Simulation summary

* an isolated pair of neutral S and Br atoms, lowest electronic state found, relative to the separate atoms: scalar-relativistic LDA (remark: not checked against measurements) two-body interaction energy at 0.2 Å separation 10437.1 eV, two-body interaction energy at 0.25 Å separation 6417.0 eV, two-body interaction energy at 0.3 Å separation 4160.3 eV, two-body interaction energy at 0.35 Å separation 2841.4 eV, two-body interaction energy at 0.4 Å separation 2033.6 eV, two-body interaction energy at 0.45 Å separation 1503.6 eV
* isolated Br⁰–Cs⁰ atom pair, lowest state found, referenced to the free atoms: scalar-relativistic CCSD(T) (remark: not checked against measurements) two-body interaction energy at 2.2 Å separation 0.812 eV, two-body interaction energy at 2.4 Å separation -1.771 eV, two-body interaction energy at 2.6 Å separation -3.112 eV
* isolated P⁰–Rb⁰ atom pair, lowest state found, referenced to the free atoms: scalar-relativistic ωB97M-V (remark: not checked against measurements) two-body interaction energy at 0.5 Å separation 1130.4 eV, two-body interaction energy at 0.6 Å separation 636.2 eV, two-body interaction energy at 0.7 Å separation 388.6 eV, two-body interaction energy at 0.8 Å separation 254.9 eV, two-body interaction energy at 0.9 Å separation 173.8 eV, two-body interaction energy at 1 Å separation 117.8 eV
* isolated Be⁰–K⁰ atom pair, lowest state found, referenced to the free atoms: scalar-relativistic Hartree-Fock (remark: not checked against measurements) two-body interaction energy at 0.7 Å separation 105.2 eV, two-body interaction energy at 0.8 Å separation 71.53 eV, two-body interaction energy at 0.9 Å separation 48.20 eV, two-body interaction energy at 1 Å separation 32.67 eV, two-body interaction energy at 1.1 Å separation 22.42 eV, two-body interaction energy at 1.2 Å separation 15.73 eV
* an isolated pair of neutral Xe and Bi atoms, lowest electronic state found, relative to the separate atoms: scalar-relativistic Hartree-Fock (remark: not checked against measurements) two-body interaction energy at 0.9 Å separation 641.0 eV, two-body interaction energy at 1 Å separation 413.6 eV, two-body interaction energy at 1.1 Å separation 271.9 eV
* isolated K⁰–In⁰ atom pair, lowest state found, referenced to the free atoms: scalar-relativistic r²SCAN (remark: not checked against measurements) two-body interaction energy at 1.2 Å separation 69.13 eV, two-body interaction energy at 1.3 Å separation 47.98 eV, two-body interaction energy at 1.4 Å separation 33.41 eV, two-body interaction energy at 1.5 Å separation 23.37 eV, two-body interaction energy at 1.6 Å separation 16.44 eV, two-body interaction energy at 1.8 Å separation 8.254 eV
* isolated H⁰–Ti⁰ atom pair, lowest state found, referenced to the free atoms: scalar-relativistic MP2 (remark: not checked against measurements) two-body interaction energy at 0.6 Å separation 38.62 eV, two-body interaction energy at 0.7 Å separation 22.89 eV, two-body interaction energy at 0.8 Å separation 13.92 eV, two-body interaction energy at 0.9 Å separation 8.418 eV, two-body interaction energy at 1 Å separation 4.868 eV, two-body interaction energy at 1.1 Å separation 2.632 eV
* an isolated pair of neutral Kr and Bi atoms, lowest electronic state found, relative to the separate atoms: scalar-relativistic ωB97M-V (remark: not checked against measurements) two-body interaction energy at 0.8 Å separation 702.1 eV, two-body interaction energy at 0.9 Å separation 438.1 eV, two-body interaction energy at 1 Å separation 281.0 eV
* an isolated pair of neutral Ge and Ru atoms, lowest electronic state found, relative to the separate atoms: scalar-relativistic CCSD(T) (remark: not checked against measurements) two-body interaction energy at 0.9 Å separation 241.3 eV, two-body interaction energy at 1 Å separation 152.7 eV, two-body interaction energy at 1.1 Å separation 96.34 eV, two-body interaction energy at 1.2 Å separation 59.76 eV, two-body interaction energy at 1.3 Å separation 36.26 eV, two-body interaction energy at 1.4 Å separation 21.30 eV
* isolated Lu⁰–Os⁰ atom pair, lowest state found, referenced to the free atoms: scalar-relativistic r²SCAN (remark: not checked against measurements) two-body interaction energy at 0.45 Å separation 7151.9 eV, two-body interaction energy at 0.5 Å separation 5026.5 eV, two-body interaction energy at 0.6 Å separation 2547.7 eV, two-body interaction energy at 0.7 Å separation 1366.1 eV, two-body interaction energy at 0.8 Å separation 767.5 eV, two-body interaction energy at 0.9 Å separation 441.5 eV
* isolated Al⁰–Y⁰ atom pair, lowest state found, referenced to the free atoms: scalar-relativistic Hartree-Fock (remark: not checked against measurements) two-body interaction energy at 1.8 Å separation 6.559 eV, two-body interaction energy at 2 Å separation 3.133 eV, two-body interaction energy at 2.2 Å separation 1.132 eV, two-body interaction energy at 2.4 Å separation 0.102 eV
* isolated Sc⁰–Re⁰ atom pair, lowest state found, referenced to the free atoms: scalar-relativistic LDA (remark: not checked against measurements) two-body interaction energy at 0.3 Å separation 8875.1 eV, two-body interaction energy at 0.35 Å separation 5925.4 eV, two-body interaction energy at 0.4 Å separation 4056.7 eV, two-body interaction energy at 0.45 Å separation 2835.5 eV, two-body interaction energy at 0.5 Å separation 2031.8 eV, two-body interaction energy at 0.6 Å separation 1112.7 eV